First-principles data

When LiH2PO4 (Pna21) is measured, the density is 2.03 g/cm³. We ran r²SCAN on LiH2PO4 (space group Pna21) and found that its energy above the ground-state hull is 0.0 meV per atom, its cohesive energy is 4.58 eV/atom and its ρ is 2.12 g/cm³. Experimentally, Sb2Se3 (phase not stated) has a Debye temperature of 240 K (80 K). We ran r2SCAN+rVV10 on Sb2Se3 (space group C2/m) and found that its highest phonon frequency ω_max is 213 1/cm, its maximum ω_LO(Γ) is 211 1/cm, its average phonon frequency ⟨ω⟩ is 112 1/cm, its Debye characteristic temperature from the first moment of the phonon spectrum is 215 K, its largest phonon band gap is 0 1/cm and its zero-point vibrational energy (ZPVE) is 20.9 meV per atom. When BaAsO3 (space group P1) is calculated with r²SCAN, the Fröhlich coupling constant α for electrons is 5.22, the polaron binding energy for electrons is 219 meV, the hole Fröhlich coupling constant is 10.6 and the mean polar LO phonon energy is 38 meV. We ran r²SCAN on cristobalite-type PON (space group I212121) and found that its maximum longitudinal piezoelectric stress coefficient is 0.25 C/m2, its max. longitudinal piezo coefficient d is 2.2 pC/N, its largest shear piezoelectric strain coefficient is 8.0 pC/N, its abs(d_h) is 0.0 pC/N, its maximum longitudinal piezoelectric voltage coefficient is 40.5 mV m/N and its maximum thickness-mode electromechanical coupling coefficient k_t² is 0.7 %.